Calculated properties

With r²SCAN, we obtain for a Fe_Ni center (site 1 of 2) in G-phase Al16Ni7Ti6 (site fraction 1/7) a substitution energy E_sub of 1.06 eV.